{"formula": "trigonal Si3C5", "sg": "P3m1, no. 156", "xc": "MACE-MPA-0 (machine-learned potential)", "energy of mixing from C and Si in the P63/mmc structure [meV/atom]": 253.7}